First-principles data

Calculations on trigonal ordered Ta0.75Nb0.25Se2 (No. 164) with vdW-DF-cx (remark: doubtful: it includes the strain energy of another functional's geometry) yield a mixing energy relative to TaSe2 and NbSe2 in the P-3m1 structure of -0.901 meV atom⁻¹.